First-principles data

Ba2VS4 (P2_1/m)
functional: r2SCAN+rVV10
E_f: -1.91 eV per atom

VCu2 (001) surface (I4/mmm)
functional: r2SCAN
H adsorption energy (r2SCAN): -0.277 eV
E_ads of CO (r2SCAN): -1.14 eV
ΔE(H*) − ΔE(CO*) computed with r2SCAN: 0.86 eV

Na2HgPb (Cmcm)
functional: r2SCAN+rVV10
shear modulus: 12 GPa
elastic modulus (E): 31 GPa

ZrPd6Tl (P4/mmm)
functional: r2SCAN
bulk elastic modulus: 161 GPa

elpasolite Cs2AgBiCl6
functional: r2SCAN+rVV10
bulk elastic modulus: 32 GPa

ZrTa2B4 (Immm), (112) surface
functional: r2SCAN
surface energy γ: 3.09 J m-2

InSiTe3 (P-31m), H at an interstitial site
functional: r2SCAN+rVV10, against HSE06's band edges
deepest defect energy level (above the VBM or below the CBM, whichever is closer): 0.18 eV
donor ionisation energy (EC − ED): 0.18 eV
acceptor ionisation energy (EA − EV): 0.77 eV
H⁺ interstitial formation energy at the valence band edge: 0.92 eV

Zr5Sn3 (P63/mcm), (10-12) surface
functional: r2SCAN
E_vac − EF: 4.03 eV

Hf5N4 (R-3m), (0001) surface
functional: r2SCAN
surface energy γ: 2.20 J m-2

Hf48PN15 (R-3), no spin
functional: r2SCAN
E_f: -1.00 eV per atom

ScMg2Ag (F-43m)
functional: r2SCAN
bulk elastic modulus: 61 GPa

La4Au2O (Cmce)
functional: r2SCAN+rVV10
elongation of the equilibrium morphology: 1.01
flatness of the crystal's equilibrium form: 1.035
Wulff area fraction of the main facet family: 19 %
mean surface energy of the equilibrium morphology: 1.04 J m-2
E_f of a 5 nm nanoparticle: -1.149 eV per atom
ECS sphericity: 0.97

Cu8Mn7SnO16 (P-1)
functional: r2SCAN+U
atomic volume: 11.9 Å^3/atom

Sr2CuO4 (I4/mmm)
functional: r2SCAN+rVV10
density: 5.61 g/cc
energy above the convex hull of competing phases: 24 meV atom⁻¹
atomization energy per atom: 4.87 eV per atom
DOS at the Fermi level: 0.17 per eV per atom

CdIn4As4S (R3m), Ni at an interstitial site
functional: the study of a defect (r2SCAN+rVV10, against HSE06's band edges)
ΔEf of the defect at midgap under optimal growth conditions for its formation: 1.31 eV
interstitial formation energy at mid-gap (elemental reference): 1.10 eV

NbW2O8 (P21/m), (100) surface
functional: r2SCAN+rVV10
surface energy γ: 0.47 J m-2